First-principles data

a-In-Ga-O (cation ratio In:Ga = 2:1), Ga atom (with a share of the trapped electrons; neighbours O at 1.91, 2.01, 2.09 and 2.29 Å; nearest metal Ga at 2.92 Å; 1.55 Å from the defect) at an O vacancy (charge 0; the missing O was bonded to 2 In and 2 Ga; nearest metals Ga at 1.6 Å, In at 2.1 Å, Ga at 2.2 Å, In at 2.4 Å and Ga at 3.4 Å)
functional: HSE06 ΔSCF on r2SCAN geometries
remark: not checked against measurements; a learned potential made the glass; the structure isn't a minimum in HSE06
core-level Ga 2p binding-energy shift (relative to its element's mean in the defect-free film): -0.57 eV

amorphous oxide with a metal composition of In:Ga:Zn = 2:3:1, O atom (bonded to 2 In, 1 Ga and 1 Zn; 3.85 Å from the defect) at interstitial H (charge -1; as H on metal; nearest metals Zn at 1.7 Å, Ga at 2.0 Å, In at 2.2 Å, In at 2.3 Å and Zn at 2.9 Å)
functional: DFT-r2SCAN
remark: such values missed their lab check; a learned potential made the glass; usually not the lowest form at this charge; the sign means little, as η is near 1
quadrupole coupling C_Q of ¹⁷O: 1.92 MHz
field-gradient asymmetry η: 0.95

α-cristobalite SiO₂(101) surface with 4.9 single silanol groups/nm², reaction O-SiHMe2* + H2O → O-SiMe2(OH)* + H2 (co-reactant's ligand exchange; following O-H* + SiH2Me2 → O-SiHMe2* + H2; the grafted Si is bonded to one O of the surface), periodic cell with a 1.63 nm² cross section
functional: transition-state theory on HSE06-D3(BJ)//r2SCAN+rVV10 with a ωB97M-V cluster correction
remark: r2SCAN+rVV10 missed its lab check on barriers
log10 of the rate of crossing the barrier in s⁻¹ (from the gas at 1 Torr, per free site, 100 °C): -12.8
log10 of the rate of crossing the barrier in s⁻¹ (from the gas at 1 Torr, per free site, 200 °C): -10.2
log10 of the rate of crossing the barrier in s⁻¹ (from the gas at 1 Torr, per free site, 300 °C): -8.4
log10 of the rate of crossing the barrier in s⁻¹ (from the gas at 1 Torr, per free site, 400 °C): -7.2
log10 of the rate constant of crossing the barrier in s⁻¹ (from the adsorbed state, 100 °C): -10.5
log10 of the rate constant of crossing the barrier in s⁻¹ (from the adsorbed state, 200 °C): -6.2

ordered inverse spinel SnZn₂O₄ in P4₁22, Sr-for-Zn substitution, 4c site, 4-fold coordinated by oxygen, average site–O distance 1.99 Å
functional: DD-RSH-CAM
distance from the Sr atom to its nearest neighbour, O (charge +1): 2.22 Å
displacement of the Sr atom from the lattice site (charge +1): 0.05 Å
distance from the Sr atom to its nearest neighbour, O (charge 0): 2.25 Å
displacement of the Sr atom from the lattice site (charge 0): 0.04 Å

a-In-Zn-O (cation ratio In:Zn = 1:3), O atom (bonded to 1 In and 2 Zn; 3.08 Å from the defect) at an O vacancy holding two H (charge 0; as two H on metals; the missing O was bonded to 4 Zn; nearest metals Zn at 1.7 Å, Zn at 2.0 Å, Zn at 2.5 Å, Zn at 3.1 Å and Zn at 3.4 Å)
functional: LAK on r2SCAN geometries
remark: such values missed their lab check; a learned potential made the glass; includes a lasting rearrangement of the glass
quadrupole coupling C_Q of ¹⁷O: 5.10 MHz

α-Al2O3 in R-3c, Os on Al's site, charge +2, spin 3/2, about C3 symmetry, nucleus: O with 3 Al at 1.92 to 2.11 Å and 1 Os at 1.96 Å, 1.96 Å from the atom with the most spin, mean of 3 alike
functional: DD-PBE0 on HSE06 geometries
remark: the sign means little, as η is near 1
quadrupole coupling eQVzz/h of ¹⁷O: -3.48 MHz

AlAs (F-43m) with Se on 3.12% of the As sites (6.8×10²⁰ cm⁻³), periodic array of neutral dopants, at the undoped r2SCAN lattice, no spin-orbit coupling
functional: HSE06 on r2SCAN geometries
remark: not checked against measurements
shift on doping of the lowest level into which the conduction band edge splits: -0.166 eV
spectral weight of the lowest level into which the conduction band edge splits: 32 %
shift on doping of the second-lowest level into which the conduction band edge splits: -0.014 eV
spectral weight of the second-lowest level into which the conduction band edge splits: 67 %

(111)A-oriented InP with a clean 2×2 surface, reaction Sb2(g) → Sb2* (adsorption of a growth species), 1.80 nm² slab cell
functional: HSE06-D3(BJ)//r2SCAN+rVV10
remark: not checked against measurements
adsorption energy (negative if bound): -2.65 eV

SiH₂I on Ni/Si-terminated NiSi(111) with 6.9 preadsorbed Cl atoms/nm², simulation cell of 1.16 nm² in the surface plane
functional: optB88-vdW//rev-vdW-DF2
remark: the same calculation in rev-vdW-DF2 missed its lab check on clean surfaces
formation energy (against SiH4(g), HI(g) and H2(g)): -1.08 eV
change in adsorption energy from the clean surface (positive if weaker): 0.80 eV

an antiparallel bilayer of CdCl2 on SnSe2 in AbC AcB stacking, sites lettered from the bottom, anions in capitals, strained to a common lattice
functional: HSE06 on r2SCAN+rVV10 geometries
remark: not checked against measurements
valence band maximum relative to the vacuum above (at 0.25 of the way from Γ to M): -6.482 eV
share of the valence band maximum on layer 1 from the bottom: 100 %
share of the valence band maximum on layer 2 from the bottom: 0.00 %
conduction band minimum relative to the vacuum above (at M): -4.995 eV
share of the conduction band minimum on layer 1 from the bottom: 99 %
share of the conduction band minimum on layer 2 from the bottom: 1 %

substitutional Cu on Si sites at the CoSi(001)/TiN(111) interface (B20 CoSi, Ti-terminated TiN), 1 solute per 1.15 nm², 6:15 surface unit cell match, twist angle 0°, TiN strain 1.5% and -2.4%
functional: DFT-r2SCAN
remark: this method missed its lab check; an idealized interface, with no sites tried inside the TiN; r2SCAN probably overstates its magnetism; the host has moments that may be an artifact; the interface was relaxed in a higher electronic state; the conductor would break within itself first
Rice-Wang change in the work of separation per solute atom (negative if embrittling) (solute on the TiN fracture surface): 1.56 eV
change in the work of separation per area (solute on the TiN fracture surface): 0.22 J/m²

shorted Hf₀.₅Zr₀.₅O₂-based FeCAP (Pca21 phase, (111) orientation) with Pt(111) electrodes, 6 cation planes thick, ordered alloy, fcc Pt strained to fit the film, abrupt single-domain model, polarization counted from cubic fluorite, with 1/2 N added for each outermost cation at its top interface, polarized toward the top interface
functional: r2SCAN+rVV10
remark: not checked against measurements; an electrode reconstructed
out-of-plane polarization in the film's middle as a share of the bulk's: 91 %